Computed values

We ran SevenNet-l3i5 (machine-learned potential) on AgBTeSe [I212121] (remark: doubtful: the cell and its end members may not have kept one structure) and found that its energy of mixing from AgBSe2 and AgBTe2 in the I-42d structure is 4.267 meV/atom. When ordered AgBTe1.5Se0.5 [C2] is calculated with GGA-PBEsol (remark: doubtful: the cell and its end members may not have kept one structure), the energy of mixing from AgBSe2 and AgBTe2 in the I-42d structure is 7.733 meV/atom.